1. a-InGaZnO4 at a low density of 5.53 g/cm³, O atom (bonded to 2 In, 1 Ga and 1 Zn; 3.19 Å from the defect) at an O vacancy (charge 0; the missing O was bonded to 1 Ga and 2 Zn; nearest metals Ga at 1.4 Å, Zn at 1.8 Å, Ga at 2.9 Å, Zn at 3.1 Å and Ga at 3.8 Å): DFT (r2SCAN) (remark: such values missed their lab check; a learned potential made the glass; the sign means little, as η is near 1) ¹⁷O quadrupole coupling C_Q (eQV_zz/h) 3.68 MHz, quadrupole asymmetry parameter η 0.98